Si on C's site near the interface of nitrided SiO2 on 4H-SiC(11-20), 5.3 Å into the 4H-SiC from interface 2, at a site bonded to 4 Si | r²SCAN (remark: one site in one model; the same calculation in HSE06 missed its lab check) | E(+1/0) − EV in terms of the 4H-SiC valence band edge 0.01 eV